With PET-OMat-S (machine-learned potential), we obtain for orthorhombic MnP (Pnma, no. 62) (uniaxially strained by +3% along [010], zero transverse strain) an energy relative to the unstrained cell of 7.800 meV/atom and a uniaxial stress, positive in tension of 6.768 GPa.
Calculations on 10H-SiC (P3m1, no. 156) (-1.2% uniaxial strain parallel to [0001]) with PBEsol yield an energy relative to the unstrained cell of 2.804 meV/atom and a uniaxial stress, positive in tension of -6.503 GPa.
Calculations on Cd5SSe2Te2 (R3m) (-0.5% uniaxial strain along [0001]) with PBE yield an energy relative to the unstrained cell of 0.174 meV/atom and a uniaxial stress, positive in tension of -0.266 GPa.
With CHGNet 0.3.0 (machine-learned potential), we obtain for a nanosheet of SnSSe (uniaxial strain of +1.5% in the sheet plane, transverse to the shortest primitive vector) an energy relative to the unstrained cell of 0.506 meV/atom and a uniaxial stress, positive in tension of 0.266 N/m.
Calculations on LaThRu6B4 (P6/mmm) (-1% biaxial strain in the (10-10) plane) with MACE-MPA-0 (machine-learned potential) yield an energy relative to the unstrained cell of 2.835 meV/atom and a mean in-plane stress, positive in tension of -3.313 GPa.
With rigid-ion Morse (force field), we obtain for monoclinic SnZnO$_{3}$ (C2/m, no. 12) (uniaxially strained by +4.5% along [001], zero transverse strain) an energy relative to the unstrained cell of 15.35 meV/atom and a uniaxial stress, positive in tension of 8.684 GPa.
With LDA, we obtain for monoclinic NbTa$_{3}$O$_{10}$ (Pm, no. 6) ((001)-plane biaxial strain: +3.6%, cell clamped out of plane) an energy relative to the unstrained cell of 6.845 meV/atom and a mean in-plane stress, positive in tension of 1.568 GPa.
With PBE, we obtain for orthorhombic WTiO$_{5}$ (Pmn2$_{1}$, no. 31) (-2.4% biaxial strain parallel to (001)) an energy relative to the unstrained cell of 13.42 meV/atom and a mean in-plane stress, positive in tension of -6.673 GPa.
Calculations on orthorhombic TiZrPb$_{2}$O$_{6}$ (Pmm2, no. 25) (under +1.12% shear between [100] and [001]) with LDA yield an energy relative to the unstrained cell of -0.576 meV/atom and a shear stress of -0.385 GPa.
Calculations on orthorhombic MoW (Cmmm, no. 65) (+0.8% biaxial strain parallel to (100)) with EAM (force field) yield an energy relative to the unstrained cell of 3.400 meV/atom and a mean in-plane stress, positive in tension of 4.264 GPa.
With Buckingham (force field), we obtain for rutile TiO$_{2}$ (-2% uniaxial strain parallel to [100]) an energy relative to the unstrained cell of 1.929 meV/atom and a uniaxial stress, positive in tension of -2.998 GPa.
Calculations on monoclinic AgHgPd$_{2}$ (C2/m, no. 12) (+2% biaxial strain parallel to (010)) with MACE-MPA-0 (machine-learned potential) yield an energy relative to the unstrained cell of 6.796 meV/atom and a mean in-plane stress, positive in tension of 3.134 GPa.
With optB88-vdW, we obtain for fergusonite LaNbO4 (C2/c) (-1.5% biaxial strain in the (001) plane) an energy relative to the unstrained cell of 2.136 meV/atom and a mean in-plane stress, positive in tension of -1.765 GPa.
With PET-OMat-S (machine-learned potential), we obtain for Ge5Si3 (P3m1) (-2.4% uniaxial strain along [0001]) an energy relative to the unstrained cell of 6.192 meV/atom and a uniaxial stress, positive in tension of -3.670 GPa.
Calculations on orthorhombic Al$_{3}$YLa$_{2}$O$_{9}$ (Cmmm, no. 65) (-0.8% biaxial strain parallel to (001)) with MACE-MPA-0 (machine-learned potential) yield an energy relative to the unstrained cell of 1.641 meV/atom and a mean in-plane stress, positive in tension of -3.071 GPa.
With SevenNet-l3i5 (machine-learned potential), we obtain for PdNiGe2 (Pmc21) (-2.25% uniaxial strain along [010]) an energy relative to the unstrained cell of 1.409 meV/atom and a uniaxial stress, positive in tension of -1.292 GPa.
With GFN1-xTB (tight binding), we obtain for zinc-blende SiGe (F-43m, no. 216) (under +3.6% shear between [110] and [001]) an energy relative to the unstrained cell of 4.617 meV/atom and a shear stress of 1.746 GPa.
With PET-OMat-S (machine-learned potential), we obtain for Sr2NiMoO6 (I4/m) (+2% uniaxial strain along [100]) an energy relative to the unstrained cell of 2.621 meV/atom and a uniaxial stress, positive in tension of 3.321 GPa.
With MACE-MPA-0 (machine-learned potential), we obtain for tetragonal perovskite RuSrO$_{3}$ (I4/mcm, no. 140) (+1.6% biaxial strain parallel to (001)) an energy relative to the unstrained cell of 3.334 meV/atom and a mean in-plane stress, positive in tension of 2.634 GPa.
With MACE-MPA-0 (machine-learned potential), we obtain for VNb2TaC4 (R3m) (+0.5% uniaxial strain along [0001]) an energy relative to the unstrained cell of 0.319 meV/atom and a uniaxial stress, positive in tension of 1.892 GPa.
With SevenNet-l3i5 (machine-learned potential), we obtain for orthorhombic TiMgGeO$_{5}$ (Amm2, no. 38) (+1.2% biaxial strain parallel to (010)) an energy relative to the unstrained cell of 2.078 meV/atom and a mean in-plane stress, positive in tension of 2.364 GPa.
With rigid-ion Morse (force field), we obtain for cubic TiSrO$_{3}$ (-3% uniaxial strain parallel to [111]) an energy relative to the unstrained cell of 10.63 meV/atom and a uniaxial stress, positive in tension of -9.441 GPa.
With rigid-ion Morse (force field), we obtain for tetragonal SnTiBa$_{2}$O$_{6}$ (P4/mmm, no. 123) (+3% biaxial strain parallel to (001)) an energy relative to the unstrained cell of 17.49 meV/atom and a mean in-plane stress, positive in tension of 6.613 GPa.
Calculations on monoclinic SnZr$_{2}$HfS$_{8}$ (C2/m, no. 12) (+3% biaxial strain parallel to (001)) with PET-OMAD-S+D3(BJ) (machine-learned potential) yield an energy relative to the unstrained cell of 11.68 meV/atom and a mean in-plane stress, positive in tension of 2.829 GPa.
With PBE, we obtain for rock-salt LiCl (Fm-3m, no. 225) ((110)-plane biaxial strain: +2.4%, cell clamped out of plane) an energy relative to the unstrained cell of 4.541 meV/atom and a mean in-plane stress, positive in tension of 1.685 GPa.
Calculations on orthorhombic Re$_{7}$W (Pmmm, no. 47) (+3% uniaxial strain parallel to [100]) with EAM (force field) yield an energy relative to the unstrained cell of 15.72 meV/atom and a uniaxial stress, positive in tension of 11.08 GPa.
With PET-OMAD-S (machine-learned potential), we obtain for orthorhombic ZrHf$_{2}$CN$_{2}$ (Imm2, no. 44) (+2% biaxial strain parallel to (001)) an energy relative to the unstrained cell of 14.02 meV/atom and a mean in-plane stress, positive in tension of 9.330 GPa.
With MACE-MPA-0 (machine-learned potential), we obtain for orthorhombic Ni$_{7}$Co$_{2}$Fe$_{3}$ (Pmm2, no. 25) (+1.2% biaxial strain parallel to (001)) an energy relative to the unstrained cell of 2.429 meV/atom and a mean in-plane stress, positive in tension of 2.806 GPa.
Calculations on A-type Y$_{2}$O$_{3}$ (under +4.5% shear between [11-20] and [0001]) with PBEsol yield an energy relative to the unstrained cell of 7.338 meV/atom and a shear stress of 3.929 GPa.
Calculations on tetragonal NbZrCN (P4mm, no. 99) (-1.5% uniaxial strain parallel to [001]) with MACE-MPA-0 (machine-learned potential) yield an energy relative to the unstrained cell of 4.090 meV/atom and a uniaxial stress, positive in tension of -7.538 GPa.
Calculations on rhombohedral Ga$_{2}$InLuO$_{6}$ (R3, no. 146) (-1.6% biaxial strain parallel to (0001)) with PBEsol yield an energy relative to the unstrained cell of 7.120 meV/atom and a mean in-plane stress, positive in tension of -6.147 GPa.
Calculations on Mn2FeNi (P2/m) (+0.8% biaxial strain in the (001) plane) with r2SCAN (remark: doubtful) yield an energy relative to the unstrained cell of 1.356 meV/atom and a mean in-plane stress, positive in tension of 2.155 GPa.